α-quartz silica, sulfur at the oxygen position paired with zirconium at the silicon position, charge -1, spin 1/2, about C1 symmetry, nucleus: Si with 3 O at 1.63 Å and 1 S at 2.02 Å, 3.37 Å from the atom with the most spin by hybrid DFT (HSE06) -> spin-up minus spin-down electron count in the atom's Voronoi cell 0.052 electrons, p contribution to the site's PAW-sphere spin magnetisation 0.005 electrons, d contribution to the site's PAW-sphere spin magnetisation 0.006 electrons
amorphous In-Ga-Zn oxide (In:Ga:Zn = 1:1:4), O atom (of those within 4 Å) whose 1s level changes most at an O vacancy (charge +2) by LAK with a full core hole on r²SCAN geometries (remark: such values missed their lab check; a learned potential made the glass; some sites include a lasting rearrangement of the glass) -> ⟨E_onset⟩ of the O K edge (mean of 4 sites coordinated to 4 Zn, σ_abs = 0.25 Mb, broadening 1 eV, aligned to exp. ZnO peak) 531.75 eV, O K-edge XAS centroid (528–548 eV, 1 eV broadening, calibrated to the measured ZnO peak, averaged over 24 sites) 538.39 eV, O K-edge absorption centroid (528–548 eV, 1 eV broadening, calibrated to the measured ZnO peak, minimum over 24 sites) 537.79 eV, O K-edge XANES centroid energy (max. of 24 sites, range 528–548 eV, broadening 1 eV, calibrated to the expt. ZnO peak) 538.83 eV, 1-standard-deviation spread in the center of gravity of the O K-edge absorption spectrum over 24 sites 0.23 eV, O K-edge XAS centroid (528–548 eV, 1 eV broadening, calibrated to the measured ZnO peak), averaged over the 4 sites bonded to 1 Ga and 3 Zn 538.46 eV
heavily phosphorus-doped Si3Ge (P-4m2, doping concentration 1.9 × 10²⁰ cm⁻³, 0.521% of the Si sublattice), ordered alloy, periodic array of neutral dopants, site beside 4 Si, at the undoped r2SCAN lattice, a competing form, moved to the site beside 2 Si and 2 Ge, site symmetry mm2 by DFT (r2SCAN) (remark: not checked against measurements) -> energy above the most stable configuration (-42m site symmetry) 0.02 eV, mean radius R1 of the first coordination shell of P 2.379 Å, distance from P to its closest neighboring atom 2.343 Å, longest bond distance from P to its first coordination shell 2.415 Å, P displacement from the substitutional site 0.01 Å
gas-phase dissociative electron attachment e⁻ + SbCl3(OMe2) → SbCl2(OMe2) + Cl⁻ by r²SCAN-D4//ωB97X-D3(BJ) (remark: not checked against measurements) -> thermochemical threshold at 0 K -0.13 eV